Computed values

Calculations on the gas-phase abstraction Ru(EtCp)(dmpd) + H → Ru(cyclo[C(CHCH3)CHCHCHCH])(dmpd) + H2 (dmpd: 2,4-dimethylpentadienyl) with PBE0-D3(BJ)//ωB97X-D3(BJ) (remark: the same calculation in ωB97M-V missed its lab check on transition metals' reaction enthalpies) yield a Δ_rH(298 K) of -55.2 kJ/mol.
Calculations on the gas-phase abstraction Pt(acac)2 + OH → Pt(CH3C(O)CHC(CH2)O)(acac) + H2O (acac: acetylacetonate) with PW6B95-D3(BJ)//ωB97X-D3(BJ) (remark: the same calculation in ωB97M-V missed its lab check on transition metals' reaction enthalpies) yield a Δ_rH(298 K) of -99.8 kJ/mol.
Calculations on the gas-phase reaction SiH3N(CH3)2 → SiH3NCH3 + CH3 with RPBE//PBE0-D3(BJ) (remark: not checked against measurements) yield a Δ_rH(298 K) of 304.2 kJ/mol.
Calculations on the gas-phase protolysis MoO2Br2 + (CH3)3CNH2 → MoO2((CH3)3CNH)Br + HBr with r²SCAN-D4//ωB97X-D3(BJ) (remark: the same calculation in ωB97M-V missed its lab check on transition metals' reaction enthalpies) yield a Δ_rH(298 K) of 21.7 kJ/mol.
With ωB97M(2)//PBE0-D3(BJ), we obtain for the gas-phase reaction AlMe2Et → AlHMe2 + C2H4 (remark: not checked against measurements) a ΔH_rxn at 298 K of 120.0 kJ/mol.
With optB88-vdW//PBE0-D3(BJ), we obtain for the gas-phase reaction PtF3 → PtF2 + F (remark: not checked against measurements; spin-orbit coupling is treated only roughly) a Δ_rH(298 K) of 256.1 kJ/mol.
With CCSD(T)//PBE0-D3(BJ), we obtain for the gas-phase reaction AsH2(NEt2) → AsH2(NHEt) + C2H4 (remark: not checked against measurements) a ΔH_rxn at 298 K of 70.8 kJ/mol.
Calculations on the gas-phase reaction SiPh(OMe)3 + H2O → SiPh(OH)(OMe)2 + MeOH with r²SCAN-D4//PBE0-D3(BJ) (remark: not checked against measurements) yield a ΔH_rxn at 298 K of 2.6 kJ/mol.